Computed values

Si, Ca interstitial, most stable configuration on the diffusion path by HSE (remark: the same calculation in r2SCAN missed its lab check) -> ΔV_rel (q = +2, EF = EV) 24.0 Å³, relaxation volume of the defect with charge +2, electron chemical potential at the CBM 18.3 Å³
polar orthorhombic HfO2 (No. 29), H interstitial next to O-site F, most favourable atomic arrangement for each defect charge by r²SCAN (remark: the pair may not be bound; not checked against measurements) -> ΔV_rel (q = +2, EF = EV) 2.8 Å³, relaxation volume of the defect with charge +2, electron chemical potential at the CBM 6.4 Å³, dΔE_f/dε for (001) in-plane biaxial strain (positive in tension), q = +2, εF = 0 at the VBM -49 meV/%, formation energy change per unit tensile strain under [100] uniaxial stress, q = +2, EF at the valence band maximum -55 meV/%